{"compound": "CsZr₉O₆N₆", "space_group": "P6̄2m", "method": "r²SCAN", "magnetic moment per atom [μB per atom]": 0.0}
{"compound": "YCuTh₂O₅S", "space_group": "P4/nmm", "method": "HSE", "calculated band gap [eV]": 2.7}
{"compound": "La₂N₃H₃", "space_group": "P1̄", "method": "r²SCAN", "G-modulus [GPa]": 32, "tensile modulus [GPa]": 81}
{"compound": "Li2ZnF4", "space_group": "P4122", "system": "(110) surface", "method": "r²SCAN", "ionization potential [eV]": 7.6}
{"compound": "ordered Ba₀.₅Ca₀.₅F₂", "space_group": "I4₁/amd", "system": "element: F, temperature: 800, vacancies: 0", "method": "PET-MAD corrected by r2SCAN+U, by classical dynamics", "remark": "from a line fitted to a curved Arrhenius plot", "activation energy of fluorine self-diffusion in the defect-free crystal from molecular dynamics with a DFT-corrected interatomic potential [eV]": 0.35}
{"compound": "Li₂BiSbS₄", "space_group": "Pmn2₁", "method": "r2SCAN+D4", "D_calc [g/cm³]": 4.35, "energy relative to competing phases [meV atom⁻¹]": 11}
{"compound": "Y₄ThN₅", "space_group": "I4/m", "method": "r²SCAN", "cell volume per atom [Å3/atom]": 15}
{"compound": "ScMgNi₄", "space_group": "F4̄3m", "method": "r²SCAN", "bulk modulus B0 [GPa]": 150}